Simulation summary

V_N defect in the interface region of SiO2 on GaN(1-100), 0.6 Å into GaN from interface no. 2, site having 3 Ga and 1 Si atoms as bonding partners
functional: r2SCAN
remark: one site in one model; the defect moves or rebonds away from this site; includes a wider rearrangement of the stack; not converged with the cell's size; the same calculation in HSE06 missed its lab check
transition level above valence band of GaN (+3/+1): 0.72 eV

a Ga dangling bond (backed by three N) with Si in place of the Ga near the interface of Al2SiO5 on GaN(0001), 0.8 Å into the GaN from interface 1, the Ga face, (0001), of GaN against Al2SiO5
functional: HSE06
remark: one site in one model; this method missed its lab check
transition level above valence band of GaN (+2/+1): 1.87 eV
transition level above valence band of GaN (+1/0): 2.66 eV

near-interface V_N, Si3N4 on the polar faces of GaN, Ga-face (0001) GaN/a-Si3N4 interface 1, site 1.2 Å into the Si3N4, bonded to 1 Ga + 2 Si
functional: HISS
remark: one site in one model; a metastable level in HSE06; the glass itself may hold the carrier; the same calculation in HSE06 missed its lab check
transition level above valence band of GaN (+2/+1): 0.92 eV

Ga vacancy near the interface of Al2O3 on GaN(0001), 6.1 Å deep in GaN from interface 1, the Ga-polar (0001) face of GaN in contact with Al2O3, 4-fold N coordinated
functional: HSE06
remark: one site in one model; a metastable level; the defect moves or rebonds away from this site; not converged with the cell's size; a broken-symmetry spin state; this method missed its lab check
transition level above valence band of GaN (+2/+1): 1.32 eV
transition level below conduction band of GaN (+2/+1): 1.89 eV
transition level above valence band of amorphous Al2O3 (+2/+1): 1.69 eV
transition level below conduction band of amorphous Al2O3 (+2/+1): 3.74 eV

N vacancy with added H near the interface of pseudomorphic Al0.25Ga0.75N on GaN(0001), 1.6 Å into the GaN from its (0001) gallium-face interface with Al0.25Ga0.75N (interface 1)
functional: HSE06
remark: one site in one model; a metastable level; its depth differs with its charge; this method missed its lab check
transition level above valence band of GaN (+1/0): 2.05 eV